Calculated properties

r²SCAN predicts that ZrO2:Ca,W (3.12 and 3.12 cat%, respectively) in the monoclinic P21/c phase (stress-free, one quasi-random Zr30CaWO64 cell) has a mean static relative permittivity at constant strain of 20.7, a smallest eigenvalue of the static ε_r tensor at zero strain change of 16.8, an intermediate principal value of the clamped static dielectric tensor of 21.8 and a highest principal component of the static clamped-strain permittivity of 23.5.

GGA-PBEsol predicts that polar o-ZrO2 co-doped on the cation sublattice with Mg (6.25%) and W (6.25%) (stress-free, one quasi-random Zr28Mg2W2O64 cell) has a mean static relative permittivity at constant strain of 27.3, a static dielectric constant for E ∥ a (long axis), clamped cell of 22.9, a static relative permittivity ε_r along the b axis at constant strain of 29.6 and a static relative permittivity ε_r along the polar c-axis at constant strain of 29.3.

r²SCAN+rVV10 with PBEsol's Born charges and ε∞ predicts that a rocksalt-structured MgO/CaO superlattice with (111) interfaces (2 and 2 cation planes in turn, stress-free, space group R-3m, pseudocubic axes a ≤ b ≤ c, single domain at 0 K and fixed strain) (remark: not checked against measurements; r2SCAN+rVV10 misses the rise in permittivity seen in real (Be,Mg)O films) has a mean static dielectric constant ε_0 of 13.0, a static dielectric constant perpendicular to the layers of 12.8, a static dielectric constant along a of 13.0, a static dielectric constant along b of 13.0 and a static relative permittivity along the c axis of 13.0.

r²SCAN+rVV10 gives polar o-HfO2 co-doped on the cation sublattice with Sr (6.25%) and W (6.25%) (stress-free, one quasi-random Hf28Sr2W2O64 cell) a mean static relative permittivity at constant strain of 23.5, a static dielectric constant for E ∥ a (long axis), clamped cell of 20.4, a static relative permittivity ε_r along the b axis at constant strain of 25.8 and a static relative permittivity ε_r along the polar c-axis at constant strain of 24.1.

GGA-PBEsol gives tetragonal-phase HfO2 (P42/nmc) with substitutional nitrogen on 3.12% of the anion sublattice and 1.56% of oxygen sites left empty as compensating vacancies (clamped to the polar phase's (001) plane at -2% biaxial strain, in its own lowest orientation, Hf32O61N2 cell) (remark: the same calculation in r2SCAN+rVV10 missed its lab check; the tetragonal cell is distorted, and is tetragonal only on average) a mean static relative permittivity at constant strain of 34.7, an out-of-plane static permittivity at constant strain, with the four-fold axis perpendicular to the film of 20.5, a smallest eigenvalue of the static ε_r tensor at zero strain change of 20.5, an intermediate principal value of the clamped static dielectric tensor of 34.9 and a highest principal component of the static clamped-strain permittivity of 48.7.

r²SCAN+rVV10 with PBEsol's Born charges and ε∞ gives an anatase TiO2 supercell of 16 formula units with 1 Pb and 2 Ta substituting for Ti (lowest arrangement found, stress-free, space group P1, the ideal anatase cell's axes a ≤ b, single domain at 0 K and fixed strain) (remark: this method missed its lab check; the cell is polar, so this may be a frozen ferroelectric's response) a mean static dielectric constant ε_0 of 36.2, a static dielectric constant along a of 39.4, a static dielectric constant along b of 46.6 and a static relative permittivity along the c axis of 22.7.

DFT-LDA predicts that BaZrO3 (perovskite, 8 f.u.) with Na-for-Ba substitution (×2) and O vacancy (×1) (lowest arrangement found, stress-free, space group Pmm2, pseudocubic axes a ≤ b ≤ c, single domain at 0 K and fixed strain) (remark: the same calculation in r2SCAN+rVV10 missed its lab check; a very soft mode makes the permittivity uncertain along one axis; the cell is polar, so this may be a frozen ferroelectric's response; its symmetry isn't settled) has a mean static dielectric constant ε_0 of 44.5, a static dielectric constant along a of 41.6, a static dielectric constant along b of 49.1 and a static relative permittivity along the c axis of 42.7.

GGA-PBEsol predicts that (Mg, Sb) co-doped rutile TiO2 with 1 Mg and 2 Sb on Ti sites in 16 formula units (lowest arrangement found, stress-free, space group P1, the ideal rutile cell's axes a ≤ b, single domain at 0 K and fixed strain) (remark: the same calculation in r2SCAN+rVV10 missed its lab check; the rutile cell can't hold a distortion that may lower it; a very soft mode makes the permittivity uncertain along one axis; functionals disagree on whether it's polar; the cell is polar, so this may be a frozen ferroelectric's response; undoped rutile TiO2 comes out much too soft) has a mean static dielectric constant ε_0 of 274, a static dielectric constant along a of 107, a static dielectric constant along b of 109 and a static relative permittivity along the c axis of 610.

GGA-PBEsol predicts that Ba-doped rock-salt SrO (8 Ba replacing Sr in 16 formula units) (one quasi-random cell, stress-free, space group P1, pseudocubic axes a ≤ b ≤ c, single domain at 0 K and fixed strain) (remark: the same calculation in r2SCAN+rVV10 missed its lab check) has a mean static dielectric constant ε_0 of 61.6, a static dielectric constant along a of 76.8, a static dielectric constant along b of 53.4 and a static relative permittivity along the c axis of 54.6.

GGA-PBEsol gives Hf0.5Zr0.5O2:(Y,H) in the polar Pca2₁ phase, 6.25% cation-site Y and 3.12% anion-site H (stress-free, one quasi-random Hf15Zr15Y2O62H2 cell) a mean static relative permittivity at constant strain of 23.9, a static dielectric constant for E ∥ a (long axis), clamped cell of 20.8, a static relative permittivity ε_r along the b axis at constant strain of 25.7 and a static relative permittivity ε_r along the polar c-axis at constant strain of 25.3.

r²SCAN+rVV10 gives monoclinic (P21/c) HfO2 with Sc on 6.25% of the cation sites and V on 6.25% of the cation sites (stress-free, one quasi-random Hf28Sc2V2O64 cell) a mean static relative permittivity at constant strain of 20.8, a smallest eigenvalue of the static ε_r tensor at zero strain change of 15.1, an intermediate principal value of the clamped static dielectric tensor of 22.6 and a highest principal component of the static clamped-strain permittivity of 24.8.

r²SCAN gives t-Hf0.5Zr0.5O2 (space group P42/nmc) co-doped with 6.25% La and 6.25% Gd on cation sites plus 3.12% compensating V_O per O site (stress-free, one quasi-random Hf14Zr14La2Gd2O62 cell) (remark: the same calculation in r2SCAN+rVV10 missed its lab check; the tetragonal cell is distorted, and is tetragonal only on average) a mean static relative permittivity at constant strain of 39.3, a smallest eigenvalue of the static ε_r tensor at zero strain change of 24.4, an intermediate principal value of the clamped static dielectric tensor of 44.9 and a highest principal component of the static clamped-strain permittivity of 48.6.

HSE gives praseodymium-doped ZrO2 in the polar Pca2_1 phase, Pr on 12.5% of cation sites with compensating V_O on 3.12% of O sites (stress-free, one quasi-random Zr28Pr4O62 cell) (remark: the polar phase is strongly distorted) a mean static relative permittivity at constant strain of 29.5, a static dielectric constant for E ∥ a (long axis), clamped cell of 22.8, a static relative permittivity ε_r along the b axis at constant strain of 30.4 and a static relative permittivity ε_r along the polar c-axis at constant strain of 35.2.

GGA-PBEsol predicts that Ge-doped SrZrO3 perovskite (1 Ge replacing Zr per 8 f.u.) (stress-free, space group P-1, pseudocubic axes a ≤ b ≤ c, single domain at 0 K and fixed strain) (remark: the same calculation in r2SCAN+rVV10 missed its lab check) has a mean static dielectric constant ε_0 of 40.9, a static dielectric constant along a of 42.2, a static dielectric constant along b of 41.9 and a static relative permittivity along the c axis of 38.8.

r²SCAN+rVV10 gives the tetragonal (P42/nmc) phase of HfO2 doped with La on 6.25% of cation sites, with 1.56% of the O sites vacant for charge compensation (clamped to the polar phase's (001) plane at 0% biaxial strain, in its own lowest orientation, one quasi-random Hf30La2O63 cell) (remark: this method missed its lab check; the tetragonal cell is distorted, and is tetragonal only on average) a mean static relative permittivity at constant strain of 28.0, an out-of-plane static permittivity at constant strain, with the four-fold axis perpendicular to the film of 24.0, a smallest eigenvalue of the static ε_r tensor at zero strain change of 23.2, an intermediate principal value of the clamped static dielectric tensor of 24.1 and a highest principal component of the static clamped-strain permittivity of 36.7.

r²SCAN+rVV10 with PBEsol's Born charges and ε∞ predicts that perovskite SrZrO3 with 1 Ta for Zr and 1 N for O in 8 formula units (lowest arrangement found, stress-free, space group P1, pseudocubic axes a ≤ b ≤ c, single domain at 0 K and fixed strain) (remark: this method missed its lab check; the cell is polar, so this may be a frozen ferroelectric's response) has a mean static dielectric constant ε_0 of 37.5, a static dielectric constant along a of 38.4, a static dielectric constant along b of 37.5 and a static relative permittivity along the c axis of 36.5.